Calculated properties

We ran r2SCAN+U on V2FeZnLiO8 (space group P1) and found that its magnetic moment is 0.00 μB/atom.